formula & symmetry & case & measured & theory & ΔE_f [eV/atom] \\
\hline
KMn4AsSe3 & Amm2 & - & - & r2SCAN+rVV10 & -0.9 \\
CeMo2O7 & P2_1/m & - & - & r2SCAN+U & -2.5 \\
CoMnF4 & Cmmm & - & - & r2SCAN+U & -2.7 \\
BaSrHfZrO6 & F-43m & - & - & r²SCAN & -3.6 \\
KBaBr3 & R-3 & - & - & r2SCAN+rVV10 & -2.2 \\
Li2RhBi & F-43m & - & - & r²SCAN & -0.4 \\
Pd2S3Cl & C2/m & - & - & r2SCAN+rVV10 & -0.4 \\
Cr3GaH & Pm-3m & - & - & GGA-PBEsol & 0.0 \\
SrLa4As2Te & I4/mcm & - & - & GGA-PBE & -1.1 \\
YCo4P2 & P4_2/mnm & - & - & r²SCAN & -0.7 \\
KEu2InSe4 & Cmmm & - & - & r2SCAN+rVV10 & -1.7 \\
ZnHfF6 & R-3 & - & - & GGA-PBE & -3.2 \\
Tl6Ca2O5 & C2/m & - & - & r2SCAN+rVV10 & -1.5 \\
MgFeRhS4 & Imma & - & - & r²SCAN & -0.8 \\
rock-salt lanthanum mononitride & - & - & formation enthalpy -301.5 kJ/mol (298 K) & r2SCANh & -1.5 \\
Tl2PbGeS4 & Cc & - & - & r2SCAN+rVV10 & -0.5 \\
LiTi & Pm-3m & no spin & - & GGA-PBE & 0.5 \\
Cs2P2S6 & Immm & - & - & r²SCAN & -0.8 \\
ScMn2Fe4Ga6 & Immm & - & - & r²SCAN & -0.3 \\
Cd2FeO4 & Pbam & - & - & r2SCAN+U & -1.3 \\
Sb2(NH3)NH3Cl10 & P1 & - & - & r2SCAN+D4 & -0.7 \\
TbPd2CuIn2 & P-3m1 & - & - & GGA-PBE & -0.5 \\
CsAcMo2O8 & P-3m1 & - & - & HSE & -2.5 \\
Fe2GeN3 & Cmc2_1 & - & - & r²SCAN & -0.1 \\
NbTeCl & Pnma & - & - & HSEsol & -1.0 \\
Fe3Ir3Ga2 & P-4m2 & - & - & r²SCAN & -0.3 \\
Sr3Mn4Rh2As6 & I4/mmm & - & - & r²SCAN & -0.9 \\
NpGa2 & P6/mmm & - & - & r²SCAN & -0.6 \\
Pt2AuCd3 & P4/mmm & - & - & r²SCAN & -0.3 \\
Ca4AsBr5 & C2/m & - & - & HSEsol & -2.1 \\
LaReN2 & I-42d & - & - & GGA-PBE & -0.4 \\
Cu3Sb4O6F6 & I23 & - & - & GGA-PBE & -1.4 \\